Simulation summary

1. Ca2CuAu4Al3 in P-4m2, No. 115: r²SCAN average volume per atom 19.9 Å^3/atom
2. Na2PdIn2O6 in C2/m, No. 12: r²SCAN hole effective mass along the b axis 2.2 m0, hole effective mass at 7° from the a axis 3.4 m0, hole effective mass at 7° from the normal to the ab plane 12 m0
3. lithium neodymium tetraphosphate in C2/c, No. 15: HSE (remark: 4f levels left out) calculated electronic band gap 8.12 eV
4. Na3Np2NbN6 in P-1, No. 2: HSE calculated lowest direct bandgap 1.03 eV
5. RbBaUO4 in I4mm, No. 107: r2SCAN+U shifted to the HSE06 gap RI (long-wavelength limit) 1.90, high-frequency dielectric constant 3.59, refractive index n (λ = 589 nm) 1.93, long-wavelength Δn 0.084, Δn at 589 nm 0.087, Abbe number 36
6. Sc3ZnGa in Cmcm, No. 63: r²SCAN C11 153 GPa, C12 61.5 GPa, C13 16.0 GPa, C22 104 GPa, C23 61.1 GPa, C33 153 GPa
7. CsK2AsF6 in P21/c, No. 14: r²SCAN energy offset between the first and second valence bands 0.00 eV
8. RbMn3O6 in C2/m, No. 12: HSE calculated lowest direct bandgap 2.70 eV